| Formula | Symmetry | Case | Method | Nuclear quadrupole coupling constant (NQCC) of gallium-69 [MHz] | net spin within the atom's Voronoi cell [electrons] |
|---|---|---|---|---|---|
| beta-gallium(III) oxide | C2/m | Si_Ga-Li_Ga associate, charge 0, spin 1/2, on the Ga site with 4 O at a mean 1.84 Å and the Ga site with 4 O at a mean 1.84 Å, about C1 symmetry, nucleus: Ga with 6 O at 1.93 to 2.08 Å, 2.01 Å from the atom with the most spin | r2SCAN on HSE06 geometries | 10.3 | -0.007 |
| wurtzite gallium nitride | - | Cd_Ga-Al_Ga associate, charge 0, spin 1/2, about Cs symmetry, nucleus: Ga with 4 N at 1.94 to 1.95 Å, 3.52 Å from the atom with the most spin | PBEsol on HSE06 geometries | -0.79 | -0.001 |